Calculated properties

1. trigonal Mn5S6 (space group P-31c, #163): OFR2 (remark: not the ground state; doubtful) ΔEf -0.68 eV atom⁻¹
2. Fe2Co (space group P-3m1), -2.4% biaxial strain in the (0001) plane: GGA-PBEsol lattice parameter a 3.859 angstrom, lattice constant c 2.476 angstrom, crystal density 8.869 g cm⁻³, mean nearest-neighbor separation 2.375 angstrom, shortest Co–neighbor distance in the first coordination shell 2.375 angstrom, maximum distance from Co to its first-shell neighbors 2.476 angstrom
3. Hf3PbO (space group Cmcm): SevenNet-0 (machine-learned potential) atomic volume 18.3 Å^3/atom
4. tetragonal Pb2ZnSTe2 (space group I4/mmm, #139), external pressure of 4.5 GPa: GGA-PBEsol atomic volume 26.7 Å^3/atom
5. tetragonal Sr2HfSnS6 (space group P4mm, #99): r²SCAN atomic volume 26.8 Å^3/atom
6. orthorhombic Zr3NbSi2 (space group Cmcm, #63): BEEF-vdW atomic volume 18.5 Å^3/atom
7. MgZrPdHg (space group F-43m): M06-SX electronic DOS in a window of about ±0.2 eV centered on the Fermi energy 0.356 states/eV per atom, avg. Fermi velocity vF 7.292 10⁵ m/s
8. tetragonal Ag5FI4 (space group I4/mmm, #139): PET-MAD-S 1.6+D3(BJ) (machine-learned potential) atomic volume 27.1 Å^3/atom